DFT results

crystal & space group & system & theory & result \\
\hline
TlCaPb2SnV3O12 & P-1 & - & HSE06 & calculated least direct gap 3.46 eV; density 5.45 g/cm³; energy above competing phases 37 meV/atom \\
YPd2Si & Pnma & - & r2SCAN & volume 17.5 Å³ per atom \\
rhombohedral Zr6SiBr12 & R-3 & (10-11) facet & the study of adsorption in HSE06+D4 (starting from r2SCAN+rVV10's structures) & adsorption energy of H by HSE06+D4 -0.61 eV \\
Mg3VO4 & P2/c & neutral V vacancy & r2SCAN+U & change of the net moment by a vacancy 1 μB \\
RbBaZrNbO6 & P42/mmc & - & r2SCAN & volume 14.1 Å³ per atom \\
monoclinic Ta2NiS6 & C2/m & - & r2SCAN+rVV10 & bulk modulus 48 GPa \\
orthorhombic TaVBC & Cmcm & - & PBEsol & density 10.54 g/cm³; energy above competing phases 14 meV/atom; states at Fermi level 0.71 per eV per atom \\
Ba3SrTe2Se2 & R-3m & - & r2SCAN+rVV10 & density 4.99 g/cm³; energy above competing phases 24 meV/atom; cohesive energy 4.61 eV/atom \\